First-principles data

tetragonal Fe₂GeSi (P4/mmm), Ne interstitial; r²SCAN; difference in total cell magnetic moment (with minus without one interstitial Ne atom): 1.91 μ_B